crystal  case  method  remark  result
amorphous In-Zn mixed oxide with a molar In-to-Zn ratio of 1:2  O atom (bonded to 2 In and 2 Zn; 3.16 Å from the defect) at interstitial H (charge -1; as a hydroxyl; nearest metals Zn at 2.5 Å, Zn at 2.6 Å, Zn at 2.7 Å, Zn at 2.8 Å and Zn at 2.9 Å)  LAK on r2SCAN geometries  such values missed their lab check; a learned potential made the glass; it may ionize in a larger cell; metals trap two of the electrons, and in HSE06 such forms are almost never as stable as charge +1; includes a lasting rearrangement of the glass; the sign means little, as η is near 1  C_Q (e²qQ/h) of ¹⁷O -3.03 MHz
B_C–H complex near the interface between SiO2 and the polar faces of 4H-SiC  d = 6.4 Å into 4H-SiC, interface 1: SiO2/Si-face 4H-SiC(0001)  HISS  one site in one model; one charge is only metastable; the same calculation in HSE06 missed its lab check  Fermi level above the 4H-SiC VBM at which charge states 0 and -1 have equal formation energy 3.98 eV
non-crystalline In–Ga–Zn oxide with [In]:[Ga]:[Zn] = 2:1:3  In atom (neighbours O at 2.09, 2.20, 2.24, 2.27 and 2.31 Å; nearest metal Zn at 2.96 Å; 1.83 Å from the defect) at an O vacancy with one H 2.1 Å away (charge 0; as H on metal; the missing O was bonded to 2 In, 1 Ga and 1 Zn; the metals nearest to the vacant site are In at 1.7 Å, In at 1.8 Å, Ga at 2.5 Å, Zn at 2.6 Å and Zn at 3.2 Å)  r2SCAN  a learned potential made the glass; this form is never the stable one in HSE06  local s spin magnetization inside the PAW sphere 0.048 electrons; α minus β p-electron population in the atom's PAW sphere 0.047 electrons; atomic d spin population ρd within the PAW radius 0.017 electrons
the reaction Al(CH3)3* → Al(CH3)2* + CH3* on Al-terminated γ-TiAl(110) precovered with 17.5 Al per nm²  1.37 nm² cell  harmonic transition-state theory on r2SCAN+rVV10//rev-vdW-DF2  the same calculation in rev-vdW-DF2 missed its lab check on clean surfaces' barriers; an adsorbed state may be short-lived; the slab's lower magnetic state isn't used  lg(k_fwd/s⁻¹) at 200 °C 11.7; lg(k_fwd/s⁻¹) at 300 °C 11.9; lg(k_fwd/s⁻¹) at 400 °C 12.0; log10 of the site-normalized backward rate constant in s⁻¹ at unit coverages, 300 °C 10.6
the reaction Al(C2H5)Cl2* → Al(C2H5)Cl* + Cl* on Al/Ru-terminated RuAl(110)  -  rev-vdW-DF2  this method missed its lab check; the saddle is mainly another motion than the bond's breaking  ETS − EIS, with the adsorbed reactant as initial state 0.25 eV; apparent activation energy relative to the gas-phase reactant -2.12 eV
monoclinic ZrO2  interstitial H atom adjacent to an Al-on-Zr substitution, charge -1, spin 1/2, about C1 symmetry, nucleus: Zr with 7 O at 2.08 to 2.41 Å, with the most spin  r2SCAN on HSE06 geometries  hardly checked against measurements for such a metal; this charge is never the stable one; the orbital term is left out, and may be large; the isotropic part lacks core polarization; in a test radical the isotropic part was over 25% off the all-electron value  ⁹¹Zr anisotropic hyperfine coupling constant b (A∥ = a + 2b) -8.12 MHz
hydroxylated α-Al2O3(0001), with 15.3 bridging OH per nm²  band of the C-C stretch of CH3 bonded to C (mixed with the C-C stretch of C bonded to three C and Ru; skeletal bend at Ru bonded to six C and O; the lower in wavenumber of 2 such; one mode per cell) at the reacting site after the step Ru(dmbd)(CO)3 → Ru(dmbd)(CO)2* + CO (dmbd = 2,3-dimethylbutadiene), 1.4 nm² cell  rev-vdW-DF2  such values missed their lab check in r2SCAN+rVV10; the product may have lower forms  vibrational frequency in the harmonic approximation 720 1/cm
shorted FeCAP made of (001)-oriented Pca21 Hf0.5Zr0.5O2 and (100)-oriented, oxygen-terminated RuO2 electrodes  8 cation planes thick, ordered alloy, rutile RuO2 strained to fit the film, abrupt single-domain model, polarization counted from cubic fluorite, with 1/2 N added for each outermost cation at its top interface, at the top electrode  spin-polarized r2SCAN+rVV10 on geometries relaxed without spin  the same calculation in r2SCAN+rVV10 missed its lab check; sensitive to spin; includes any change in the interface's bonding  Φn(P away from electrode) − Φn(P toward electrode) 0.09 eV